amorphous Ru65Mo35, melt-quenched
functional: GGA-PBEsol
remark: a learned potential made the glass
typical dNN(Mo–Mo): 2.67 Å
typical distance from Mo to its nearest Ru neighbor: 2.52 Å
typical dNN(Ru–Ru): 2.54 Å

Cu (Fm-3m), randomly placed Mo atoms on Cu sites, 2.9 per 100 lattice sites, begun with parallel moments
functional: GGA-PBEsol
remark: relaxed without spin
typical nearest-neighbor distance d(Mo–Mo): 3.96 Å
typical nearest-neighbor distance from Mo to Cu: 2.55 Å
typical nearest-neighbor distance d(Cu–Cu): 2.50 Å